Simulation summary

We ran DFT (r2SCAN) on Nb₁₄FePt (P4/mmm) and found that its average DOS within approximately ±0.4 eV of the Fermi level is 0.824 states/eV per atom.
We ran hybrid DFT (HSE06) on Pd₅AuInSb (Amm2) and found that its volume is 16.5 Å³/atom.
When BaPtBi₃ (Pmn2₁) is calculated with DFT-PBEsol, the Debye temperature ΘD from the average sound velocity is 128.0 K.
We ran DFT (r2SCAN) on Nb₅Ge (Cmmm) and found that its lattice parameter a is 4.432 Å, its cell length b is 13.61 Å and its lattice constant c is 3.475 Å.
When a neutral native gallium interstitial in La₅Pd₂Ga (Fmmm) (32-atom cell) is calculated with r2SCAN+SOC, the average DOS within approximately ±0.4 eV of the Fermi level is 0.953 states/eV per atom.
We ran SevenNet-0 (machine-learned potential) on Li₂SnS₃ (Cc) and found that its Debye temperature ΘD from the average sound velocity is 247.7 K.
We ran PET-OMat-S (machine-learned potential) on a neutral Zn interstitial in SrZn3Sb3 (R-3) (28-atom cell, from the pure elements) and found that its ΔEf is -0.27 eV.
When the (1 0 0) surface of NbNiGe (Pnma) (6.2 Å film) is calculated with hybrid DFT (HSE06), the E_vac − EF is 4.72 eV.
We ran DFT (r2SCAN) on a zinc substitutional on tantalum in trirutile-type nickel tantalate (1 in 8) and found that its substitutional energy is 9.33 eV.
When Mg₂CuAl (P4mm) is calculated with EAM (force field), the arithmetic mean of the Voigt and Reuss shear moduli is 19.97 GPa, the Young's modulus (Voigt–Reuss–Hill average) is 53.95 GPa, the C11 is 98.09 GPa, the C12 is 30.23 GPa, the C13 is 51.62 GPa and the C33 is 78.47 GPa.
We ran PET-OMAD-S (machine-learned potential) on BaMgBiH (P3m1) and found that its C44 is 23.67 GPa, its Voigt-Reuss-Hill Poisson ratio ν_VRH is 0.247, its longitudinal sound speed in the polycrystalline material is 2.963 km s⁻¹, its transverse acoustic velocity vT in polycrystalline form is 1.717 km s⁻¹ and its Debye temperature ΘD from the average sound velocity is 191.4 K.
We ran hybrid DFT (HSE06) on the (1 0 0) surface of RhPt₂Zn (I4/mmm) (7.7 Å film) (remark: doubtful) and found that its E_vac − EF is 5.08 eV.
We ran r2SCAN+rVV10 on Zn₁₃Fe₂S₆Se₉ (P1) (close pair) (remark: doubtful: the reference from which the result counts may be unsound) and found that its pair interaction energy (negative = attractive) is 0.018 eV.
We ran DFT (r2SCAN) on Ta₄FePt (P4/mcc) and found that its ΔEf is -0.24 eV per atom.
When the (1 1 0) surface of ordered Si₀.₅Ge₀.₅ (Fmmm) (12.7 Å film, hydrogen-capped) is calculated with hybrid DFT (HSE06), the ionization potential (IP) is 4.73 eV.
We ran DFT-PBEsol on the (0 0 1) surface of V₁₁Fe (Immm) (12.4 Å film) and found that its computed bandgap is 0.00 eV.
We ran BEEF-vdW on the (1 0 0) surface of Sc₃SiN (P4/mbm) (9.1 Å film) and found that its computed bandgap is 0.00 eV.
When a 2D form of WReS₃Se (Cm) (1 layer) is calculated with HSE06+D3(BJ) (remark: doubtful), the E_vac − EF is 4.08 eV.
When a platinum substitutional on palladium (next to 6 Ag, 4 Pd and 2 Sn) in Pd₃Ag₂Sn (P2/m) (1 in 12) is calculated with DFT (r2SCAN), the average DOS within approximately ±0.4 eV of the Fermi level is 0.312 states/eV per atom.
When the (1 1 0) surface of ordered Ge₀.₂₅Si₀.₇₅ (I4̄2d) (11.6 Å film, hydrogen-capped) is calculated with DFT-PBEsol, the computed bandgap is 0.85 eV.
We ran PET-OMat-S (machine-learned potential) on Ni₆V₆O₁₉Cl₂ (P1) (far pair) (remark: doubtful: the cells may differ in a second way, such as a distortion that only some of them made, so their differences needn't come from the stated change) and found that its pair interaction energy (negative = attractive) is 0.352 eV.
We ran AM05 on a lanthanum substitutional on yttrium in ThSi2-type yttrium disilicide (1 in 10) and found that its average DOS within approximately ±0.4 eV of the Fermi level is 0.467 states/eV per atom.
We ran OFR2 on Li₂BaCd₂SiGe (C2/m) (remark: doubtful: it includes the strain energy of another functional's geometry) and found that its ΔEf is -0.40 eV per atom.
We ran AM05 on VMoGe₄ (Cmme) (remark: doubtful: it includes the strain energy of another functional's geometry) and found that its ΔEf is -0.25 eV per atom.
When CaIrB (C2/m) is calculated with DFT-PBEsol, the K0 is 103 GPa.
When NbFeP (Pnma) is calculated with DFT-PBEsol, the volume is 12.4 Å³/atom.
We ran DFT (r2SCAN) on the (100) surface of LiFeO3 (Pnna) (7.1 Å film) (remark: not the ground state) and found that its specific surface energy is 1.18 J/m².
When a neutral missing gallium atom (site 1 of 5) in ordered Ga₀.₈₇₅Al₀.₁₂₅Sb (Pmm2) (32-atom cell, from the pure elements) is calculated with PET-OMat-S (machine-learned potential), the ΔEf is 1.95 eV.
We ran LAK on AlSiO3 (P-31m) and found that its ΔEf is -2.78 eV per atom.
When Sc2NiAl4Ge2 (I4/mmm) is calculated with DFT (LDA), the average DOS within approximately ±0.2 eV of the Fermi level is 0.356 states/eV per atom.
When the (1 1 0) surface of CoNi₄ (I4/m) (11.6 Å film) is calculated with DFT-PBEsol, the E_vac − EF is 4.57 eV.
When SnPb4Se5S (C2/m) is calculated with optB88-vdW, the computed bandgap is 0.00 eV.